Calculated properties

Na2SiB3 [R-3m]
functional: r²SCAN
energy of formation: -0.09 eV/atom